Bi2Se4Sn (R-3m), (0001)-oriented surface | r2SCAN+rVV10 | surface energy σ 0.15 J/m²
AuHfInO5 (C2/m) | r2SCAN | cell volume per atom 15.8 Å³ per atom
CuMn2O6W (P1) | r2SCAN+U+rVV10 (remark: the magnetic order is undecided) | maximum local moment m_max 4.08 μB | saturation magnetisation μ_0M_s 0.00 T | E(lowest non-FM order) − E(FM) -42.9 meV per magnetic atom
AgBaTa (P-4m2) | r2SCAN | density 7.85 g cm⁻³ | E_hull (compound itself excluded from the hull) 64 meV per atom | cohesive energy (E_coh) 4.40 eV per atom | total density of states (TDOS) at E_F 0.94 per eV per atom